When CaZn4Ge3 in P4/mmm is calculated with rMS-RPBEl, the density of states within about 0.4 eV of the Fermi level is 0.200 states/eV per atom.
When SnPb5SeS5 in Pm is calculated with HSE06, the mean distance from S to its 6 nearest neighbours is 2.994 Å.
When neutral V_Al (site 1 of 3) in Mn4FeAl5 in P4/mmm (40 atoms per supercell) is calculated with r2SCAN (remark: doubtful), the net spin moment of the cell is 45.62 μB.
When neutral Zr_Zn in Zr2PdZn2 in P4/mbm (30-atom cell, μi = μi(pure element)) is calculated with WC (remark: doubtful: it includes the strain energy of another functional's geometry), the formation energy is 1.04 eV.
When Pb6S5Te in P2/m is calculated with MACE-MPA-0 (machine-learned potential), the shear modulus (Hill average) is 23.08 GPa, the Young's modulus (Hill average) is 59.35 GPa, the Poisson's ratio (Hill average) is 0.286, the longitudinal speed of sound in a polycrystal is 3.223 km/s, the transverse speed of sound in a polycrystal is 1.765 km/s and the elastic Debye temperature is 191.6 K.
We ran r2SCAN+rVV10 on ordered Sn0.5Ge0.5S0.5Se1.5 in Cm and found that its calculated band gap is 0.34 eV.
We ran PBEsol on PtAuB2 in F222 and found that its volume is 13.9 Å³ per atom.
We ran vdW-DF-C09 on a Ba2PI(11-20) slab in R-3m (7.0 Å thick film) and found that its ionization potential is 2.36 eV.
We ran PBEsol on P substituting for Te (site 1 of 2) in Y8SbTe4Se3 in R-3m (1 in 8) and found that its density of states within about 0.4 eV of the Fermi level is 0.427 states/eV per atom.
We ran HSE12s on a Na2TiO3(001) slab in C2/c (10.0 Å thick film) and found that its electron affinity is 1.34 eV.
We ran r2SCAN+D3(BJ) on a GeHfO3(11-20) slab in R3m (8.6 Å thick film) and found that its electron affinity is 2.65 eV.
When Ga7AlP6As2 in Cmm2 is calculated with HSE06, the calculated widest gap near the Fermi level is 2.071 eV and the calculated gap between filled and empty levels is 2.071 eV.
When VRuNi2Si5 in Imm2 is calculated with r2SCAN, the density of states within about 0.4 eV of the Fermi level is 0.278 states/eV per atom.
When In_Ge (site 2 of 7) in Y4Ge7 in P2_1 (1 out of 28) is calculated with r2SCAN, the calculated gap between filled and empty levels is 0.000 eV.
When Na2ZnSi2O6 in Fdd2 is calculated with r2SCAN, the calculated widest gap near the Fermi level is 4.615 eV and the calculated gap between filled and empty levels is 4.615 eV.
When neutral V_Cu in Hf2Cu2Ga in P4/mbm (30-atom cell, μi = μi(pure element)) is calculated with HSE06 (remark: doubtful: it includes the strain energy of another functional's geometry), the formation energy is 1.11 eV.